DFT results

Within PET-MAD-S 1.6 (machine-learned potential), SrPd2As2 [I4/mmm] (at 4 GPa) is found to have a frequency of the lowest Γ-point optical mode (negative values denote imaginary frequencies) of 37.78 cm⁻¹.
Within PET-MAD-S 1.6 (machine-learned potential), CdHgSe$_{5}$Zn$_{3}$ [#44] is found to have a frequency of the lowest Γ-point optical mode (negative values denote imaginary frequencies) of 26.06 cm⁻¹.